Computed values

r²SCAN+rVV10 predicts that C$_4$H$_4$N$_6$S$_2$ in C2/c has a d$_{NN}$(H–N) of 1.05 Å, a d$_{NN}$(C–H) of 1.08 Å, a d$_{NN}$(C–N) of 1.33 Å and a d$_{NN}$(C–S) of 1.75 Å.

r2SCAN gives Pt$_3$Y$_5$ in P6$_3$/mcm a d$_{NN}$(Y–Pt) of 2.92 Å.

r²SCAN+U predicts that Ag2CuNiF6 in P21/c has a d$_{NN}$(Cu–F) of 1.92 Å, a d$_{NN}$(Ni–F) of 1.98 Å and a d$_{NN}$(Ag–F) of 2.43 Å.

r2SCAN gives Sc8SbTe3 in Pm a d$_{NN}$(Sc–Te) of 2.86 Å and a d$_{NN}$(Sc–Sb) of 2.90 Å.

r²SCAN+U predicts that Al$_2$CuO$_4$ in P1 has a d$_{NN}$(Al–O) of 1.79 Å and a d$_{NN}$(Cu–O) of 1.84 Å.

r2SCAN gives In$_5$CrSr in P4/mmm a d$_{NN}$(Cr–In) of 2.86 Å, a shortest In–In distance of 3.05 Å and a d$_{NN}$(Sr–In) of 3.37 Å.

r2SCAN predicts that SnNa$_2$Si$_2$O$_7$ in P-1 has a d$_{NN}$(Si–O) of 1.59 Å, a d$_{NN}$(Sn–O) of 2.02 Å and a d$_{NN}$(Na–O) of 2.35 Å.

r2SCAN gives CdPrAsO in P4/nmm a d$_{NN}$(Pr–O) of 2.39 Å and a d$_{NN}$(Cd–As) of 2.76 Å.

r2SCAN predicts that TiZnF$_6$ in Fm-3m has a d$_{NN}$(Ti–F) of 1.87 Å and a d$_{NN}$(Zn–F) of 2.01 Å.

r²SCAN+rVV10 predicts that PtNb8Se20 in C2/m has a shortest Se–Se distance of 2.36 Å, a d$_{NN}$(Pt–Se) of 2.43 Å and a d$_{NN}$(Nb–Se) of 2.58 Å.

r2SCAN gives V2Ir3Ga in P4/mmm a d$_{NN}$(V–Ir) of 2.63 Å and a d$_{NN}$(Ir–Ga) of 2.65 Å.

r2SCAN predicts that lithiowodginite (Ta$_3$LiO$_8$) has a d$_{NN}$(Ta–O) of 1.86 Å and a d$_{NN}$(Li–O) of 2.09 Å.

r2SCAN gives PbBaF$_4$ in P4/mmm a d$_{NN}$(Pb–F) of 2.59 Å and a d$_{NN}$(Ba–F) of 2.66 Å.

r²SCAN+rVV10 predicts that KAgPuTe3 in Cmcm has a d$_{NN}$(Ag–Te) of 2.76 Å, a d$_{NN}$(Pu–Te) of 3.08 Å and a d$_{NN}$(K–Te) of 3.53 Å.

r²SCAN+rVV10 predicts that PbAgK$_2$Br$_6$ in P2$_1$/c has a d$_{NN}$(Ag–Br) of 2.72 Å, a d$_{NN}$(Pb–Br) of 2.88 Å and a d$_{NN}$(K–Br) of 3.29 Å.

r2SCAN gives Cu$_3$Er$_2$KSe$_5$ in Cmcm a d$_{NN}$(Cu–Se) of 2.41 Å, a d$_{NN}$(Er–Se) of 2.76 Å and a d$_{NN}$(K–Se) of 3.35 Å.